Simulation summary

| Formula | Space group | Case | Theory | Remark | Result |
|---|---|---|---|---|---|
| Na3AlF6 | P21/c | - | r²SCAN | - | 1D u_rms(Na) at 298 K 0.121 Å; 1D u_rms(Al) at 298 K 0.083 Å; 1D u_rms(F) at 298 K 0.119 Å |
| TaS4 | C2/c | - | r²SCAN+rVV10 | - | calculated minimum direct band gap with spin-orbit coupling 0.74 eV |
| AlPoBr | P21/c | - | r²SCAN+rVV10 | - | specific heat at constant volume at 298 K 0.221 J g⁻¹ K⁻¹ |
| Ba3As2P | P-62m | - | r²SCAN and r²SCAN+rVV10 | signs depend on the cell's orientation | electronic part of the linear electro-optic coefficient r11 0.28 pm/V |
| V(CO3)2 (vanadium(IV) carbonate) | P21/c | at 300 K | r²SCAN+U | - | cubic force at classical thermal amplitudes (% of harmonic) 13; four-phonon percentage of the total scattering rate of heat-carrying phonons 28; percentage of lattice thermal conductivity from wave-like tunnelling 11 |
| ZnPt3O6 | Cmmm | at 300 K | r²SCAN | - | median phonon mean free path for heat conduction 110 nm; median group speed of heat-conducting phonon modes 2.9 km s⁻¹; median lifetime of the phonons responsible for heat conduction 33 ps |
| MnSeO4 (manganese selenate) | Cmcm | - | r²SCAN+U | - | 1D u_rms(Mn) at 298 K 0.096 Å; 1D u_rms(Se) at 298 K 0.080 Å; 1D u_rms(O) at 298 K 0.106 Å |
| RhNbO4 | P2/c | at 600 K | r²SCAN | - | intragrain lattice thermal conductivity along a for a grain size of 100 nm 4.2 W m-1 K-1; lattice thermal conductivity κL of an individual 100 nm crystallite along the b axis 3.9 W m-1 K-1; κL along c in a single 100 nm grain 6.5 W m-1 K-1 |
| PtS (platinum(II) sulfide) | P42/m | electron transport | r²SCAN + spin-orbit coupling | The undoped crystal's own electrons and holes change the coefficient by 10 μV/K or more up to 10¹⁹ per cm³ at 600 K and up to 10²⁰ at 900 K, and the second set's often at heavier doping and lower temperature too. Those values hang on the gap, and on giving electrons and holes the same relaxation time. r2SCAN usually makes a gap too narrow. HSE06 gives these bands a gap of 1.19 eV | Seebeck coefficient S at T = 900 K and doping concentration 1e+18 cm⁻³ -84 μV/K; Seebeck coefficient S at T = 900 K and doping concentration 1e+19 cm⁻³ -134 μV/K; Seebeck coefficient S at T = 900 K and doping concentration 1e+20 cm⁻³ -215 μV/K; Seebeck coefficient S at T = 900 K and doping concentration 1e+21 cm⁻³ -109 μV/K |
| La3AsS6 | Cmc21 | - | r²SCAN+rVV10 and r²SCAN | - | maximum thickness-shear-mode (TSM) coupling coefficient k² 2.7 %; max. e31,f (clamped film) 0.29 C/m²; energy-harvesting figure of merit FOM_max 0.68 GPa |
| TlAgHfCl6 | P-31c | - | r²SCAN+rVV10 | - | energy above hull (E_hull) 46 meV atom⁻¹; cohesive energy per atom 3.86 eV atom⁻¹; crystallographic density Dx 4.45 g/cm^3; ΔEf with SOC -1.607 eV atom⁻¹ |
| crednerite CuMnO2 | - | - | r²SCAN+U | - | rms vibrational amplitude of Cu in the a direction at 298 K 0.142 Å; root-mean-square displacement of copper atoms along b at 298 K 0.117 Å; u_rms of Cu along c at 298 K 0.072 Å; rms vibrational amplitude of Mn in the a direction at 298 K 0.077 Å; root-mean-square displacement of manganese atoms along b at 298 K 0.062 Å; u_rms of Mn along c at 298 K 0.072 Å |
| TiFeIrAl | F-43m | at 600 K | r²SCAN | - | phonon frequency below which 50% of the heat is carried 95 cm^-1; phonon frequency below which 90% of the heat is carried 279 cm^-1 |
| CaSnRuO6 | P-31c | at 600 K | r²SCAN | - | median phonon mean free path for heat conduction 14 nm; median group speed of heat-conducting phonon modes 2.7 km s⁻¹; median lifetime of the phonons responsible for heat conduction 4.8 ps |
| CsNa2Cl3·2H2O | C2/c | - | r²SCAN | - | electron Fröhlich parameter αe 3.99; binding energy of the electron polaron 109 meV; polaron-renormalized electron effective mass 1.1 m_0; average LO phonon energy 26 meV |
| BaCoP2O7 | P-1 | at 600 K | r²SCAN+U | - | median speed of heat-carrying phonons along the highest-κ direction 1.9 km s⁻¹; median heat-carrier lifetime in the most thermally conductive direction 2.0 ps |
| Pr3Si2O7Cl3 | P21 | - | r²SCAN | - | frequency of the highest phonon mode 1087 cm^-1; highest Γ-point LO phonon wavenumber 1087 cm^-1; ⟨ωph⟩ 364 cm^-1; Debye temperature from the first moment of the phonon density of states 698 K; maximum phonon gap 157 cm^-1; zero-point energy (ZPE) 67.7 meV atom⁻¹ |
| Mn2VO3(PO4) | Cm | - | r²SCAN+U | - | volume 12 Å^3/atom |
| rhombohedral yttrium oxyfluoride | - | electron transport | PBEsol on HSE06 bands | Along at least one direction, the mobility isn't converged; The power factor isn't converged with the carriers' mesh of wavevectors | 300 K drift mobility 9.4 cm2/V·s; μw (300 K) 110 cm2/V·s; diffusion constant at room temperature 0.24 cm²/s; momentum relaxation time at room temperature 7.1 fs; conductivity effective mass at room temperature 1.3 m_0; multivalley density of states effective mass (300 K) 5.2 m_0 |
| CoAlO3 | R-3 | - | r²SCAN+U | - | u_rms of Co along c at 298 K 0.045 Å; rms displacement of Co perpendicular to c at 298 K 0.044 Å; u_rms of Al along c at 298 K 0.055 Å; rms displacement of Al perpendicular to c at 298 K 0.053 Å; u_rms of O along c at 298 K 0.059 Å; rms displacement of O perpendicular to c at 298 K 0.056 Å |
| MgZn2O3 | Imm2 | - | r²SCAN | - | C11 224 GPa; C12 75.9 GPa; C13 127 GPa; C22 220 GPa; C23 127 GPa; C33 166 GPa |
| Sr4PtO6 | R-3c | at 300 K | r²SCAN | - | cubic force at classical thermal amplitudes (% of harmonic) 17; four-phonon percentage of the total scattering rate of heat-carrying phonons 5; percentage of lattice thermal conductivity from wave-like tunnelling 9 |
| BaZnCl4 | Pnna | - | r²SCAN+rVV10 | - | 1D u_rms(Ba) at 298 K 0.134 Å; 1D u_rms(Zn) at 298 K 0.152 Å; 1D u_rms(Cl) at 298 K 0.168 Å |
| AuGeAs | C2 | at 600 K | r²SCAN | - | phonon thermal conductivity 9.2 W m-1 K-1; kL (no isotope scattering) 9.2 W m-1 K-1; phonon thermal conductivity for a grain size of 100 nm 4.9 W m-1 K-1; lattice thermal diffusivity αL 4.9 mm²/s; volumetric heat capacity at constant volume 1.87 MJ/(m³ K); anharmonic phonon linewidth as a percentage of phonon frequency (weighted by heat capacity) 1.1 |
| SrZrN2 | R-3m | - | r²SCAN | - | frequency of the most intense IR-active phonon 164 cm^-1; IR intensity of the most intense mode 3913 km/mol; summed IR intensity ΣI_IR 8893 km/mol; highest LO frequency of the IR-active modes 570 cm^-1 |
| CoV5O12 | P1 | - | r²SCAN+U and HSE06 | signs depend on the cell's orientation | piezoelectric stress coefficient e21 0.12 C/m²; piezoelectric stress coefficient e22 0.59 C/m²; piezoelectric stress coefficient e23 0.03 C/m²; piezoelectric stress coefficient e24 -0.08 C/m²; piezoelectric stress coefficient e25 0.04 C/m²; piezoelectric stress coefficient e26 0.18 C/m² |
| LiMnO(PO4) | P-1 | - | r²SCAN+U | - | minimum P–O interatomic distance 1.53 Å; minimum Mn–O interatomic distance 1.81 Å; minimum Li–O interatomic distance 1.89 Å |
| AgAsF6 (silver hexafluoroarsenate) | R-3 | electron transport | r²SCAN + spin-orbit coupling | - | peak thermoelectric power factor per relaxation time at room temperature 3.3 ×10¹⁰ W/(m K² s); peak thermoelectric power factor per relaxation time at 600 K 9.2 ×10¹⁰ W/(m K² s); peak thermoelectric power factor per relaxation time at 900 K 17 ×10¹⁰ W/(m K² s) |
| CaZn2As2 | P-3m1 | - | r²SCAN + spin-orbit coupling | The undoped crystal's own electrons and holes change the coefficient by 10 μV/K or more up to 10¹⁸ per cm³ at 900 K, and the second set's often at heavier doping and lower temperature too. Those values hang on the gap, and on giving electrons and holes the same relaxation time. r2SCAN usually makes a gap too narrow. HSE06 gives these bands a gap of 1.18 eV | σ/τ (undoped, 600 K) 0.0023 ×10¹⁸ per Ω m s; σ/τ (undoped, 900 K) 0.062 ×10¹⁸ per Ω m s |
| AgH3C5O3S | P-1 | electron transport | r²SCAN + spin-orbit coupling | The electrons are so heavy that they may hop rather than move in bands, which the calculation assumes | peak thermoelectric power factor per relaxation time at room temperature 4.0 ×10¹⁰ W/(m K² s); peak thermoelectric power factor per relaxation time at 600 K 3.3 ×10¹⁰ W/(m K² s); peak thermoelectric power factor per relaxation time at 900 K 2.5 ×10¹⁰ W/(m K² s) |
| LaRh(BO3)2 | R-3 | - | r²SCAN | - | centroid of the La-projected phonon DOS 115 cm^-1; centroid of the Rh-projected phonon DOS 253 cm^-1; centroid of the B-projected phonon DOS 889 cm^-1; centroid of the O-projected phonon DOS 504 cm^-1 |
| Ta2VO6 | P42/mnm | at 300 K | r²SCAN+U | - | phonon frequency below which 50% of the heat is carried 77 cm^-1; phonon frequency below which 90% of the heat is carried 250 cm^-1 |